DFT results

non-crystalline GeO2, reaction Ge-O + H2 → Ge-H + H-O of one molecule with one Ge-O bond, at one 1.77 Å bond picked for a low transition state and for a low product, with the attacked Ge bonded to 4 O, and the leaving O to 2 Ge at an angle of 114° to the bond, with the molecule beside it, before it reacts; r2SCAN+rVV10 (remark: a learned potential made the glass); Bader effective charge of the Ge being attacked: 2.50 e; net Bader charge on the departing O: -1.20 e; net Bader charge on the reacting molecule's attacking H: 0.03 e; transferred-H Bader charge: -0.03 e
non-crystalline GeS2, reaction Ge-S + H2O → Ge-OH + H-S of one molecule with one Ge-S bond, precursor state, intact molecule beside a representative 2.23 Å bond in a 109° Ge–S–Ge bridge, target Ge bound to 4 S, departing S to 2 Ge; r2SCAN+rVV10 (remark: a learned potential made the glass; other bonds change too); Bader effective charge of the Ge being attacked: 1.39 e; net Bader charge on the departing S: -0.70 e; Bader charge on the O atom of the molecule: -1.28 e; transferred-H Bader charge: 0.63 e